DFT results

zincite (ZnO), defect pair of a zinc-site vacancy and zinc-site indium, charge 0, spin 1/2, about C1 symmetry, nucleus: O with 4 Zn at 1.96 to 1.98 Å, 3.0 Å from the atom with the most spin by DFT-HSE06 -> principal component of A(¹⁷O) with the smallest absolute value 1.45 MHz, ¹⁷O HFC principal value A_ii (second largest in magnitude) 1.51 MHz, oxygen-17 hyperfine interaction tensor eigenvalue farthest from zero -16.0 MHz, core-polarization contribution to the ¹⁷O isotropic hyperfine coupling constant 4.85 MHz
amorphous phase of In-Ga-Zn-O with 3:1:2 cation stoichiometry, nearest metal to an H on metal at an O vacancy holding one H (charge +1) by HSE06 ΔSCF on r²SCAN geometries (remark: not checked against measurements; a learned potential made the glass; some sites aren't minima in HSE06; some sites include a lasting rearrangement of the glass) -> In 3d XPS BE shift variability between sites where the probed atom is In (1 SD, n = 9) 0.21 eV
Ge(100)-(2×1), with one H on each dimer atom, reaction Ge-H* + AlMe3 → Ge-AlMe2* + CH4 (ligand exchange on a hydrogen-ended surface), 1.28 nm² cell by rev-vdW-DF2//r²SCAN+rVV10 (remark: not checked against measurements) -> adsorption energy before reaction, E(adsorbed) − E(separated) -0.51 eV, reaction energy from separated reactants to separated products -0.97 eV, energy of the adsorbed products relative to the separated reactants, before desorption -1.13 eV, desorption energy of the gaseous product 0.17 eV
Al1 Au1 (space group P2_1/m, No. 11) by DFT-PBEsol (remark: not checked against measurements) -> resistivity–mean free path product ρλ, xx component along a, constant-λ approximation 18.4 ×10⁻¹⁶ Ω m², (ρλ)_yy along b, constant mean free path 14.9 ×10⁻¹⁶ Ω m², ρ·λ along zz, constant mean free path 10.2 ×10⁻¹⁶ Ω m², ρλ product (constant mean free path), xz 0.903 ×10⁻¹⁶ Ω m², directionally averaged resistivity–mean free path product, constant-λ approximation 13.6 ×10⁻¹⁶ Ω m²
bare Cu2O(111), ordered monolayer of the sulfonic acid C6H6O3S (R-SO3H → RSO3* + H*, R = phenyl, H* on a surface anion) by rev-vdW-DF2 (remark: this kind of calculation missed its lab check; a non-stoichiometric surface may be more stable; at one density or more, not every molecule is bonded to the surface; at one density or more, protons moved, so the layer isn't quite the equation's product; at one density or more, includes a rearrangement of the surface) -> packing density with the lower energy per molecule (3.23 vs. 4.84) 3.23 molecules/nm²
a-InGaZnO4 (cooling rate 3 K/ps), 11 non-hydroxyl O atoms (those within 4 Å of the defect) at interstitial H (charge +1; as a hydroxyl; nearest metals Zn at 2.3 Å, Ga at 2.4 Å, In at 2.5 Å, In at 2.8 Å and Zn at 3.0 Å) by DFT-r2SCAN (remark: not checked against measurements; a learned potential made the glass; includes a lasting rearrangement of the glass; without the cell's charged background, about 0.2 eV higher per unit of positive charge) -> mean O 1s binding energy shift in the initial-state approximation, relative to the same atoms without the defect 0.06 eV
4H-SiC, carbon-site molybdenum, on the 2b site with 4 Si neighbours at a mean 1.88 Å by DFT-HSE06 (remark: less sure for a partly filled d or f shell; the host's gap may be too narrow) -> charge-state transition level (3+/2+) referenced to the VBM 0.43 eV, charge-state transition level (3+/2+) under the CBM 2.71 eV, charge-state transition level (2+/+) referenced to the VBM 1.23 eV, charge-state transition level (2+/+) under the CBM 1.91 eV, charge-state transition level (+/0) referenced to the VBM 1.69 eV, donor ionization energy (+/0) 1.44 eV
amorphous Ga-Zn oxide (Ga:Zn = 1:1), O atom (bonded to 1 Ga and 2 Zn; to 2 Ga and 1 Zn without the defect; 1.51 Å from the defect) at interstitial H (charge -1; as a hydroxyl; nearest metals Ga at 2.2 Å, Ga at 2.4 Å, Zn at 2.4 Å, Zn at 2.6 Å and Zn at 2.7 Å) by DFT-r2SCAN (remark: not checked against measurements; a learned potential made the glass; metals trap two of the electrons, and in HSE06 such forms are almost never as stable as charge +1; includes a lasting rearrangement of the glass; without the cell's charged background, about 0.2 eV higher per unit of positive charge; with the core hole its sign may differ) -> O 1s BE shift (initial state only) vs. mean O BE of the defect-free film -0.96 eV, ΔE_B(O 1s, initial state) with respect to the same site in the defect-free cell -0.79 eV
amorphous phase of In-Ga-Zn-O with 1:3:6 cation stoichiometry, Zn atom (with a share of the trapped electrons; neighbours O at 1.95, 1.96 and 2.37 Å; nearest metal Zn at 2.58 Å; 3.72 Å from the defect) at an O vacancy holding one H (charge -1; as H on metal; the missing O was bonded to 2 Ga and 2 Zn; nearest metals Ga at 1.8 Å, Ga at 2.2 Å, Zn at 2.4 Å, Zn at 2.6 Å and Zn at 2.9 Å) by LAK ΔSCF on r²SCAN geometries (remark: not checked against measurements; a learned potential made the glass; metals trap two of the electrons, and in HSE06 such forms are almost never as stable as charge +1; without the cell's charged background, about 0.2 eV higher per unit of positive charge) -> Zn 2p XPS binding energy shift vs. the mean over Zn atoms in the defect-free film 0.03 eV
β-Si3N4(0001) (NH2: 6.0 nm⁻², NH: 6.0 nm⁻²), band of the N-H stretch of weakly hydrogen-bonded NH bonded to two Si (2 modes per cell) at the reacting site before the step Mo(CO)6 → Mo(CO)5* + CO, 1.5 nm² cell by DFT-PBEsol -> d_avg of the bonds involved in the stretching mode 1.040 Å
fluorine-terminated m-ZrO2(-111) with a F surface density of 18.0 nm⁻², ligand transfer F* + AlCl(CH3)2 → Cl* + AlF(CH3)2, which hands Cl to a top Zr atom (originally bonded to 5 F and 3 O), 1.33 nm² cell by r²SCAN+rVV10 (remark: this method missed its lab check on barriers; a higher saddle may lie on the way; other bonds change too; the barrier may be largely the molecule's release from another site; the product has a lower form; the starting site has a lower form; the surface is metastable, as it has a lower form) -> overall activation energy with desorption included, taken as the largest climb from any state to a later one 2.44 eV
β-Ga2O3, defect pair of the oxygen self-interstitial and interstitial hydrogen, charge +1, on the O site with 3 Ga at 1.84 to 1.94 Å, atom: O with 1 O at 1.43 Å and 2 Ga at 1.87 to 1.95 Å, bonded to the defect's own O by PBEsol ΔSCF on r²SCAN geometries (remark: such values missed their lab check) -> O 1s core-level shift relative to the same site in the perfect crystal 2.37 eV, O 1s core-level shift with respect to the site-averaged pristine bulk value 2.15 eV
hydroxylated m-HfO2(-111) with 2.3 terminal and 2.3 bridging OH groups per nm², band of the torsion of CH3 bonded to Si (one mode per cell) at the reacting site after the step O-H* + SiMe2(NMe2)2 → O-SiMe2(NMe2)* + HNMe2, 1.3 nm² cell by DFT-PBEsol (remark: not checked against measurements; the product may have lower forms; less sure, as it couples to atoms that were held) -> IR intensity per cell from the dynamic dipole normal to the surface 0.4 km/mol
amorphous InGa3Zn2O8 capped with amorphous Al2O3, mean line of the regular Ga atoms inside the amorphous InGa3Zn2O8 in a stack by PBEsol on HSE06 geometries (remark: one small model of the interface) -> spread (standard deviation) of initial-state 2p core-level shifts among gallium atoms 0.25 eV
Si(100)-(2×1) surface made up of H–Si–Si–NH2 dimers with all NH2 groups on one side of the row, band of the Si-N stretch of NH2 bonded to Si (mixed with the motion of the slab's own bonds; 2 modes per cell) at the reacting site before the step N-H* + HfCl4 → N-HfCl3* + HCl, 1.2 nm² cell by r²SCAN+rVV10 -> intensity-weighted centroid of the harmonic frequencies 811 1/cm, harmonic band position after H → D exchange 768 1/cm
B1 N1 (space group F-43m, No. 216), nitrogen-site chlorine by DFT-r2SCAN -> unpaired electron number in the q = +2 state 0.0, unpaired electron number in the q = +1 state 1, unpaired electron number in the q = 0 state 0.0, unpaired electron number in the q = -1 state 1, unpaired electron number in the q = -2 state 0.0, on-site magnetic moment of Cl in the +1 charge state, integrated over the PAW sphere 0.02 μ_B
gaseous SeOCl2, name: dichlorooxoselenium by binary-encounter-Bethe (BEB) theory on Hartree-Fock orbitals with an ωB97M-V threshold (remark: not checked against measurements) -> electron-impact total ionization cross section (TICS) at 100 eV 10.1 Å², electron-impact total ionization cross section (TICS) at 200 eV 8.04 Å², electron-impact total ionization cross section (TICS) at 500 eV 4.73 Å², electron-impact total ionization cross section (TICS) at 1000 eV 2.86 Å²
gas-phase ion-pair formation e⁻ + SnMe2(OH)2 → SnMe(OH)2⁺ + CH3⁻ + e⁻ by B2GP-PLYP-D3(BJ)//ωB97X-D3(BJ) (remark: not checked against measurements) -> thermochemical threshold at 0 K 10.08 eV
amorphous form of AlOF, reaction Al(NH3)2* + 3 F* → Al vacancy + AlF3(NH3)2(g) at a top Al atom (originally bonded to 4 F and 2 O), in a rebuilt form of the surface, 1.39 nm² cell by RPBE//r²SCAN+rVV10 (remark: not checked against measurements; a state may be metastable; one site of one small amorphous model) -> desorption energy (E_des) of the etch product 0.83 eV
interstitial Au in a-Si:H with 10 at.% H, charge -1, mean over cells' lowest sites by DFT-r2SCAN (remark: this method missed its lab check; a learned potential made the glass) -> nearest-neighbor distance of Au 2.40 Å
polar orthorhombic (space group No. 29) ZrO2 co-substituted with Al (12.5% of cation sites) and Ti (6.25% of cation sites) plus compensating O-site vacancies (3.12% of O sites), stress-free, one quasi-random Zr26Al4Ti2O62 cell, single domain, axis 1 the long one and 3 along the polarization as counted from fluorite by DFT (LDA) (remark: not checked against measurements) -> elastic constant C11 287 GPa, elastic constant C22 322 GPa, elastic constant C33 326 GPa, elastic constant C23 112 GPa, elastic constant C13 83 GPa, elastic constant C12 118 GPa
Nb (space group Im-3m, No. 229), coherent (112) twin boundary, after sliding sideways from the ideal structure by DFT-r2SCAN (remark: rough) -> normal displacement across the fault (positive for expansion) 0.03 Å
zinc blende BP (space group F-43m, No. 216), boron-site titanium, charge +1, Ti relaxed off the site, no free-carrier scattering, 1e20 defects/cm³ by HSE06 (partly with r²SCAN force constants) + T-matrix and Boltzmann transport (remark: the same calculation in r2SCAN missed its lab check on dopants that give free carriers; from a small supercell, whose images affect the defect strongly) -> average phonon-defect scattering rate at 1.5 THz due to force-constant changes only 0.14 ns⁻¹, average phonon-defect scattering rate at 2 THz due to force-constant changes only 0.44 ns⁻¹, average phonon-defect scattering rate at 3 THz due to force-constant changes only 2.5 ns⁻¹, average phonon-defect scattering rate at 4 THz due to force-constant changes only 9.3 ns⁻¹, average phonon-defect scattering rate at 6 THz due to force-constant changes only 120 ns⁻¹, average phonon-defect scattering rate at 8 THz due to force-constant changes only 180 ns⁻¹
clean (110) facet of W, Mo(CO)6 adsorbed on a full inhibitor layer of hexafluoroacetylacetone (enol) (bound by Hhfac → C5HO2F6* + ½ H2; 2.0 per nm²), less one molecule per cell,, 1.48 nm² cell by rev-vdW-DF2//r²SCAN+rVV10 (remark: not checked against measurements) -> molecular adsorption energy (negative if bound) -3.51 eV